AgAuO₂ (Pmmm) by WC → average DOS within approximately ±0.2 eV of the Fermi level 0.358 states/eV per atom, mean Fermi speed 3.093 10⁵ m/s